Computed values

## B$_2$Al$_2$PAs$_3$ [Cm, no. 8]
PET-OMat-S+D3(BJ) (machine-learned potential) results
remark: without LO-TO splitting
highest-frequency Γ mode without LO–TO splitting: 651 1/cm

## PdTi$_2$Mg$_2$ [I4/mmm, no. 139]
HSE06 results
average DOS within approximately ±0.2 eV of the Fermi level: 0.874 states/eV per atom
elastic constant C$_{13}$: 48.51 GPa
elastic constant C$_{33}$: 139.2 GPa
elastic constant C$_{44}$: 57.94 GPa

## Cu$_4$V$_3$ [P6/mmm, no. 191]
PBEsol results
lowest zone-center optical phonon frequency (negative if imaginary): 103.4 1/cm
ρ$_{ab}$ (phonon-limited, 300 K): 34.75 uOhm cm
ρ$_c$ (phonon-limited, 300 K): 53.55 uOhm cm
λ: 0.805
electron mean free path (EMFP) at 300 K: 3.247 nm

## CuRhW$_2$ [I4/mmm, no. 139]
SOGGA results
average DOS within approximately ±0.2 eV of the Fermi level: 1.067 states/eV per atom
mean carrier speed at the Fermi energy: 3.433 10⁵ m/s